{"compound": "AlGa3Ge2Mg2N8", "space_group": "Cm", "method": "r²SCAN", "mean electron effective mass [m_e]": 0.19}
{"compound": "F2H2Sn", "space_group": "P2_1", "method": "r²SCAN-L", "mean electron effective mass [m_e]": 0.80}